Relaxed structures from a DFT study of the gas-phase ligand exchange AlH2F + BH3 → AlH3 + BH2F

They can include metastable forms and fragments. Learned potentials proposed many of the starting structures.

The reactants' complex (1 Al, 1 B, 1 F and 5 H atoms, singlet), relaxed in ωB97X-D3(BJ):
8
pbc="F F F"
Al -0.179 -0.978 0.457
F 0.365 -2.343 -0.294
H -0.955 -1.032 1.811
H -0.761 0.118 -0.78
B 0.154 0.936 -0.404
H 1.034 0.27 0.25
H -0.35 1.714 0.36
H 0.693 1.316 -1.4
